Simulation summary

Formula	Space group	System	Functional	Result
Sn3GeSi10	Cm	-	PBEsol	density of states within about 0.4 eV of the Fermi level 0.124 states/eV per atom
ScInN2	P3m1	Al substituting for Sc (site 2 of 2), 1 in 8	GW (G0W0@HSE06)	calculated widest gap near the Fermi level 2.225 eV; calculated gap between filled and empty levels 2.225 eV
OsPbBaO6	P312	neutral native lead interstitial (Pb_i), 27-atom cell, from the pure elements	PBEsol	formation energy -0.19 eV
Zr2ZnAl	I4/mmm	-	HSE06	calculated band gap 0.00 eV